According to RPBE//rev-vdW-DF2, the reaction Mo((CH3)3CNH)(NH)* + H* → Mo(NH)* + (CH3)3CNH2* on Mo/N-terminated β-Mo2N(001) (remark: only an estimate, as no saddle converged) has an activation energy relative to the separately adsorbed reactants of 2.39 eV.
According to r2SCAN+rVV10//rev-vdW-DF2, the reaction CHCH2OH* + O* → CCH2OH* + OH* on the Ru(0001) surface (remark: the same calculation in rev-vdW-DF2 missed its lab check) has an activation energy relative to the separately adsorbed reactants of 1.59 eV.
According to rev-vdW-DF2, the reaction MoO2(acac)2* + O* → MoO2(acac)* + CH3C(O)2CHC(CH3)O* on Mo(321) (acac: acetylacetonate) (remark: this method missed its lab check; the barrier may be far too high, as the path may not begin at the reactant's lowest pose; only an estimate, as no saddle converged) has an activation energy relative to the separately adsorbed reactants of 2.16 eV.
According to rev-vdW-DF2, hydrogen abstraction from H2O* by iPr-amd* yielding OH* and HiPr-amd* on the (0001) surface of cobalt (HiPr-amd: N,N'-diisopropylacetamidine, iPr-amd: N,N'-diisopropylacetamidinate) (remark: this method missed its lab check) has an activation energy relative to the separately adsorbed reactants of 0.35 eV.